Compound; Symmetry; System; Theory; Remark; Result
SiO2(101) (α-cristobalite, single SiOH: 4.9 nm⁻²); -; "In atom (in CH2In; bonded to C, and to 2 O of the surface) of the adsorbed product of the step O-InMe2* → O-In(CH2)* + CH4 (earlier: InMe3 binds at O-H and loses Me as CH4), surface concentration Γ = 0.61 nm⁻²"; r²SCAN on r²SCAN+rVV10 geometries; the product may have lower forms; "Bader charge of In (ground state) 1.23 e; Bader charge of In (with the core hole, counting its charge) 1.67 e; adsorbate's gain of Bader electrons with the core hole (which overstates the charge transfer) 0.25"
clean (110) surface of InAs; -; "surface In atom (bonded to 3 As, and to Cl of the adsorbate; 0.3 Å below the adsorbate-free surface's top heavy atom) beside the adsorbed product of the step TiCl4 → TiCl3* + Cl*, surface concentration Γ = 0.64 nm⁻²"; r²SCAN on r²SCAN+rVV10 geometries; the product may have lower forms; "Bader charge of In (ground state) 0.99 e; Bader charge of In (with the core hole, counting its charge) 1.12 e"
NiSi2; Fm-3m; interstitial indium (In_i) diffusion; r2SCAN; -; "Bader charge of In (at the transition state) 0.54 e; magnetic moment of In (at the transition state) 0 μB; relaxation volume (at the transition state) 34.5 Å³; shortest In-Ni distance (at the transition state) 2.41 Å; shortest In-Si distance (at the transition state) 2.52 Å"
Ta4N5; I4/m; interstitial indium (In_i) diffusion; r2SCAN; -; "Bader charge of In (in the lowest state) 1.78 e; magnetic moment of In (in the lowest state) 0 μB; relaxation volume (in the lowest state) 12.6 Å³; shortest In-N distance (in the lowest state) 2.18 Å"
ZrC; Fm-3m; In migration by the interstitial mechanism; r2SCAN; -; "Bader charge of In (in the lowest state) -0.30 e; magnetic moment of In (in the lowest state) 0 μB; relaxation volume (in the lowest state) 25.5 Å³; shortest In-C distance (in the lowest state) 2.26 Å; shortest In-Zr distance (in the lowest state) 2.61 Å"